Calculated properties

Q: What does r2SCAN+rVV10 give for triclinic C20H22F6S2Sb [P-1, #2]?
A: The avg. Bader vol. (C) is 9.0 Å^3, the avg. Bader vol. (Sb) is 8.2 Å^3, the avg. Bader vol. (H) is 6.4 Å^3, the avg. Bader vol. (S) is 24.5 Å^3 and the avg. Bader vol. (F) is 16.8 Å^3.

Q: What does r2SCAN meta-GGA give for tetragonal Sr2Ga3Al4Sn [P-4m2, #115]?
A: The computed SOC-corrected band gap is 0.00 eV.

Q: What does r2SCAN meta-GGA give for V5MoFe2 [I4/mmm]?
A: The shear modulus μ is 84.3 GPa, the E is 213 GPa, the Poisson coefficient is 0.26, the mass per unit volume is 7.31 g/cm³, the bulk modulus B is 150 GPa and the A^U is 0.49.

Task: estimate the r2SCAN+U result for Cs2TlUCl8 [P2/m].
Answer: electron effective mass m* 40.00 m₀

Q: What does r2SCAN meta-GGA give for the 151Eu Mössbauer spectrum of EuGd(PO4)2 [I-4m2]?
A: The isomer shift (IS) at the Eu site relative to EuF3 is 1.3 mm/s.

Task: estimate the r2SCAN meta-GGA result for tetragonal Ta3PdAg [I4mm, #107].
Answer: reflectance at 450 nm 52 %, reflectance at 550 nm 56 %, reflectance at 633 nm 55 % and reflectance at 650 nm 56 %

Task: estimate the r2SCAN meta-GGA result for YMnNiSi2 [I-4m2].
Answer: E_f -0.74 eV per atom

Q: What does r2SCAN meta-GGA give for orthorhombic CaPd2SbH [Cmcm, #63]?
A: The mean ε2 over 800–2500 nm (interband only, no Drude term) is 14.

Q: What does r2SCAN meta-GGA give for hexagonal Ba3ZnOs2O9 [P63/mmc, #194]?
A: The mean atomic volume is 13.7 Å^3/atom.

Q: What does HSE06 hybrid DFT give for hexagonal LuPbH [P-6m2, #187]?
A: The computed bandgap energy is 0.00 eV.

Task: estimate the r2SCAN+rVV10 result for NH4C2HO4 [P21/c].
Answer: effective mass of electrons at an angle of 3° to [101] 1.4 m₀, effective electron mass at 23° to the a direction 3.2 m₀ and conduction-band effective mass along b 8.0 m₀

Q: What does r2SCAN shifted to the HSE06 gap give for monoclinic Bi2CuPdO6 [P21/c, #14]?
A: The long-wavelength refractive index is 3.01, the optical dielectric constant is 9.08, the refractive index n (λ = 589 nm) is 3.93, the long-wavelength Δn is 0.420, the optical birefringence at 589 nm is 1.293 and the direct absorption edge (α = 1 μm⁻¹) is 1.91 eV.

Task: estimate the r2SCAN meta-GGA result for Nb4Ge2C [Pbam].
Answer: mean atomic volume 15.9 Å^3/atom

Q: What does r2SCAN meta-GGA give for beta-sodium lithium sulfate?
A: The E_f is -2.01 eV per atom.

Q: What does r2SCAN+rVV10 give for monoclinic NiNSe [P21/c, #14]?
A: The N_3d(EF) of Ni in states/(eV·Ni atom) is 0.71, the N_2p(EF) of N in states/(eV·N atom) is 0.011 and the N_4p(EF) of Se in states/(eV·Se atom) is 0.46.

Q: What does r2SCAN meta-GGA give for tetragonal Ba2Au3Al4Ge [P-4m2, #115]?
A: The 4s-projected electron count per Ge site in the occupied bands is 1.5, the barycentre of the filled part of the Ge 4s band referenced to the Fermi energy is -8.35 eV, the 4p-projected electron count per Ge site in the occupied bands is 3.1 and the barycentre of the filled part of the Ge 4p band referenced to the Fermi energy is -3.11 eV.

Task: estimate the r2SCAN meta-GGA result for tetragonal WNi14Cu [P4/mmm, #123].
Answer: E_f 0.03 eV per atom

Q: What does r2SCAN meta-GGA give for monoclinic Sm5Ir2O12 [C2/m, #12]?
A: The effective electron mass at 2° to the a direction is 20 m₀ and the conduction-band effective mass along b is 47 m₀.

Task: estimate the r2SCAN meta-GGA result for monoclinic LaTiOSe2 [C2/m, #12].
Answer: avg. Bader vol. (La) 19.5 Å^3, avg. Bader vol. (Ti) 10.2 Å^3, avg. Bader vol. (O) 13.3 Å^3 and avg. Bader vol. (Se) 28.1 Å^3

Task: estimate the r2SCAN meta-GGA result for orthorhombic Y2ZnGe3 [Pnma, #62].
Answer: N_4d(EF) of Y in states/(eV·Y atom) 0.26, N_3d(EF) of Zn in states/(eV·Zn atom) 0.006, N_4s(EF) of Ge in states/(eV·Ge atom) 0.009 and N_4p(EF) of Ge in states/(eV·Ge atom) 0.12

Task: estimate the r2SCAN meta-GGA result for the 119Sn nuclear gamma resonance (NGR) spectrum of hexagonal Mg3Pt2Sn2 [P63/mmc, #194].
Answer: Sn IS vs. CaSnO3 or SnO2 1.85 mm/s, QS(Sn) -0.52 mm/s, EFG tensor eigenvalue Vzz for Sn 6.29 ×10²¹ V/m² and EFG asymmetry parameter η at the Sn site 0.00

Task: estimate the r2SCAN meta-GGA result for orthorhombic Ag3Au2Ga3 [Cmcm, #63].
Answer: ρλ product along the least favorable axis 16.8 ×10⁻¹⁶ Ω m²

Q: What does r2SCAN shifted to the HSE06 gap give for tetragonal ThMnPN [P4/nmm, #129]?
A: The computed absorption onset relative to the band gap is 0.23 eV, the direct absorption edge (α = 10 μm⁻¹) is 2.29 eV, the direct contribution to the absorption coefficient at 589 nm is 8.0 per μm and the ideal PCE at 0.5 μm absorber thickness (direct transitions only) is 23.7 %.

Task: estimate the r2SCAN meta-GGA result for hexagonal ScHfB4 [P6/mmm, #191].
Answer: reflectance at 450 nm 48 %, reflectance at 550 nm 40 %, reflectance at 633 nm 36 % and reflectance at 650 nm 35 %